Q: What does ωB97X-D3(BJ) give for gaseous SbH(NEtMe)2⁺ (doublet, cation of: bis(ethylmethylamido)hydridoantimony)?
A: The r(Sb-H) (center to ligand) is 1.704 Å, the shortest Sb–N bond length (central atom to ligand) is 1.948 Å, the longest Sb–N distance from the central atom to a ligand is 2.205 Å, the smallest ∠(H–Sb–N) is 86 deg, the ∠(H–Sb–N)_max is 96 deg and the N–Sb–N angle is 95 deg.